At the vdW-DF-cx level, a (110) film of ordered Zr0.5Ti0.5Pd (approximately 13 Å thick, indexed in the ordered unit cell, with Zn on the outermost Pd sites) shows a work function of 3.33 eV.
According to HSE06, Sr6NiPt in P312 has a volume of 42.2 Å³ per atom.
At the HISS+SOC level, SiTe in Cmc21 shows a calculated band gap of 1.21 eV. In experiments on SiTe (amorphous), the optical gap is 1.24 eV (mobility edge to mobility edge transition, pump-probe reflectivity).
According to HISS+SOC, SnPbK2As2 in P3m1 has a calculated band gap of 0.70 eV.
According to r2SCAN, CuI2Br in P21/m has a mean distance from Br to its 2 nearest neighbours of 2.481 Å.
According to HSE06, a sheet of Sn4HfSSe9 (remark: doubtful) has an electron affinity of 5.39 eV.
According to r2SCAN+D3(BJ), Cl substituting for Te (site 3 of 3) in Mo4S2Se3Te3 in P1 (1 in 6) has a lattice constant a of 3.335 Å, a lattice constant b of 5.775 Å, a lattice constant c of 13.77 Å, a mean distance from the doped site to its 3 nearest neighbours of 2.533 Å and a change in volume per atom of -1.368 %.
According to r2SCAN, the (001) surface of CaPdAs2 in Cmcm (4.6 Å film) has a density of states within about 0.2 eV of the Fermi level of 0.534 states/eV per atom.
According to r2SCAN, the In3AgIr2Y3(10-10) surface in P-62m (film 19.7 angstroms in thickness) has a calculated band gap of 0.00 eV.
According to PBEsol, the point defect v(Nb)⁰ (site 5 of 5) in InMoNb14 in P4/mmm (32-atom host supercell) has a density of states within about 0.4 eV of the Fermi level of 1.060 states/eV per atom.
According to r2SCAN, the point defect Na(Sr) in infinite-layer CuSrO2 in P4/mmm (1 out of 8) has a lattice constant a of 3.875 Å, a lattice constant c of 3.451 Å, a mean distance from the doped site to its 8 nearest neighbours of 2.620 Å and a change in volume per atom of -1.502 %.
At the r2SCAN level, ScLuLa2O6 in P-6m2 (remark: doubtful) shows a hole mass (harmonic mean over directions) of 2.192 m_e.
At the r2SCAN level, the Cu4Au3Rh(100) surface in C2/m (film 4.0 angstroms in thickness) shows a surface energy of 1.53 J/m².
According to r2SCAN, the GaZnMn2(110) surface in Fm-3m (film 6.2 angstroms in thickness) has a mean distance to the nearest neighbour of 2.638 Å, a distance between the film's outermost nuclei of 4.578 Å and a shortest distance between two atoms of 2.633 Å.
According to HSE06, a neutral Ir-on-Cu antisite in Sc2IrCu in P4/mmm (32-atom cell, from the pure elements) (remark: doubtful: it includes the strain energy of another functional's geometry) has a defect formation energy of -1.98 eV.
According to mBEEF, Sn5PbSe6 in C2/m has a calculated band gap of 0.00 eV.
According to SevenNet-0 (machine-learned potential), Nb substituting for Al in ZnAl2O4 spinel in Fd-3m (1 in 8) has a substitution energy of 4.15 eV.
According to HSE06, a (001) film of HfVO4 (about 10 Å thick ({110} on the underlying tetragonal axes), with Se for the outermost O) (remark: doubtful) has a density of states within about 0.2 eV of the Fermi level of 0.034 states/eV per atom and a spin polarisation near the Fermi level of 37.02 %.
At the HSE06 level, Bi substituting for Se (next to 1 Au and 3 Ni) in AuNi5Se8 in I-4m2 (1 in 16) shows a density of states within about 0.4 eV of the Fermi level of 0.407 states/eV per atom.
At the HISS level, MnSr3N3 in P63/m shows a largest spin moment on one atom of 1.689 μB.
At the r2SCAN level, the Al3CuRh2(110) surface in P4/mmm (film 8.3 angstroms in thickness) shows a density of states within about 0.2 eV of the Fermi level of 0.477 states/eV per atom.
At the optB86b-vdW level, SrRhBi in P21/m shows a calculated band gap of 0.00 eV.
According to PBEsol, the point defect v(Zr)⁰ (12-fold site) in Bi2GaZr6 in P-62m (27-atom host supercell) has a density of states within about 0.4 eV of the Fermi level of 0.758 states/eV per atom.
According to vdW-DF-C09, the point defect Ga(B) in RuB2 in Pmmn (6.25% Ga substitution) has a density of states within about 0.4 eV of the Fermi level of 0.271 states/eV per atom.